DFT results

r²SCAN run on monoclinic CdLi4N2 (C2/m), under biaxial strain of +1.2% in the (0001) plane (remark: doubtful) finished: optical constant k at λ = 589 nm = 0.246
AM05 run on 4H-Ge (P63/mmc), shear strain of +4.5% between the [11-20] and [1-100] directions finished: optical constant k at λ = 589 nm = 1.832, n(193 nm) = 0.832, optical constant k at λ = 193 nm = 2.610; vs experiment: unstrained Ge (diamond, Fd-3m): refractive index = 4 (300 K)
r²SCAN run on Hg2ZnS2Se (I4mm) (remark: doubtful: two programs disagree under PBEsol) finished: optical constant k at λ = 589 nm = 0.693
GGA-PBEsol run on orthorhombic Ga3InAsSb3 (Amm2), at the lattice parameters of InAl3AsSb3 (remark: doubtful) finished: optical constant k at λ = 589 nm = 1.839
HSEsol run on P4Se2S3 (C2/c) (remark: doubtful) finished: optical constant k at λ = 589 nm = 0.532
HSE run on tetragonal HgCdTl4Si2Se8 (P-42m) (remark: doubtful) finished: optical constant k at λ = 589 nm = 0.150
mBEEF run on orthorhombic TiSe5 (Cmcm), under biaxial strain of +2.4% in the (010) plane (remark: doubtful) finished: optical constant k at λ = 589 nm = 2.412
r²SCAN run on trigonal LuYN2 (P-3m1), under 16 GPa (remark: doubtful) finished: optical constant k at λ = 589 nm = 0.847
r²SCAN run on TiPd3 (Pmmn) (remark: doubtful: two programs disagree under PBEsol) finished: optical constant k at λ = 589 nm = 3.487
r²SCAN run on orthorhombic TaAs (Pnma) (remark: doubtful: two programs disagree under PBEsol) finished: optical constant k at λ = 589 nm = 2.415
HSE06+D3(BJ) run on monoclinic CuF3 (C2/m), shear strain of +1.5% between the [010] and [001] directions finished: optical constant k at λ = 589 nm = 0.000
HSE run on orthorhombic Zn8SeTe7 (Pmm2), shear strain of +2.4% between the [100] and [001] directions (remark: doubtful) finished: optical constant k at λ = 589 nm = 0.022, optical constant k at λ = 193 nm = 2.211